{"formula": "Cl6MoNa2", "sg": "P-31m, #162", "xc": "LDA", "DOS within ~0.4 eV of E_F [states/eV per atom]": 0.416, "spin polarisation near the Fermi level [%]": 96.59, "maximum site-projected spin moment [μ_B]": 1.563}
{"formula": "SbSc2", "sg": "P4/nmm, #129", "case": "(101)-oriented surface, 14.7 Å film", "xc": "PBEsol", "work function φ [eV]": 2.82}
{"formula": "LaY2InO", "sg": "P4/mmm", "case": "neutral La-on-In antisite, 30-atom cell", "xc": "PBEsol", "DOS within ~0.4 eV of E_F [states/eV per atom]": 0.726}
{"formula": "NbPdTe2", "sg": "P2_1/c, #14", "case": "sheet, 2 layers", "xc": "r2SCAN+D3(BJ)", "mean nearest-neighbour (NN) spacing [Å]": 2.689, "vertical distance between the top and bottom atoms [Å]": 12.10, "average spacing between neighboring layers [Å]": 7.313}
{"formula": "H2Ti6O13", "sg": "C2/m", "xc": "GAM", "theoretical largest energy gap near the Fermi level [eV]": 2.920, "theoretical E_LUMO − E_HOMO [eV]": 2.920}
{"formula": "I4Ra", "sg": "P-1, #2", "xc": "sX-LDA", "theoretical largest energy gap near the Fermi level [eV]": 2.025, "theoretical E_LUMO − E_HOMO [eV]": 2.025}
{"formula": "Nb4CoNi5Al2", "sg": "Amm2", "xc": "HSE06", "remark": "doubtful: the cell and its end members may not have kept one structure", "E_mix (ref. Nb2Co3Al and Nb2Ni3Al, both P63/mmc) [meV/atom]": -5.567}
{"formula": "Fe3Mn3Ni", "sg": "R3m, #160", "case": "ruthenium-for-iron substitution (Ru_Fe) (next to 6 Fe, 5 Mn and 3 Ni), 1 in 12", "xc": "PBEsol", "remark": "doubtful", "DOS within ~0.4 eV of E_F [states/eV per atom]": 1.171, "spin polarisation near the Fermi level [%]": 12.93, "net spin magnetic moment per cell [μ_B]": 31.27, "maximum site-projected spin moment [μ_B]": 2.320}
{"formula": "IrRh3", "sg": "Pmmm, #47", "case": "neutral vacant iridium site (Va_Ir), 32-atom cell, Ir-rich", "xc": "PET-MAD-S 1.6 (machine-learned potential)", "E_form [eV]": 1.89}
{"formula": "ordered WSe1.5Te0.5", "sg": "P-6m2, #187", "case": "neutral vacant tungsten site (Va_W) (site 1 of 3), 36-atom cell", "xc": "rVV10", "remark": "doubtful", "net spin magnetic moment per cell [μ_B]": 0.257, "maximum site-projected spin moment [μ_B]": 0.057}
{"formula": "AlNb2Ru3", "sg": "P4/mmm, #123", "case": "(110)-oriented surface, 8.7 Å film", "xc": "r2SCAN", "mean nearest-neighbour (NN) spacing [Å]": 2.594, "slab thickness between the outermost nuclei [Å]": 6.840, "shortest nearest-neighbor distance [Å]": 2.493}
{"formula": "CoMoP2", "sg": "P6_3/mmc, #194", "case": "(11-20)-oriented surface, 8.2 Å film", "xc": "N12", "work function φ [eV]": 4.45}